When V3CoIr2 (C2/m, no. 12) is calculated with LDA (remark: doubtful: it includes the strain energy of another functional's geometry), the energy of mixing from VIr and VCo in the P4/mmm structure is -0.812 meV/atom.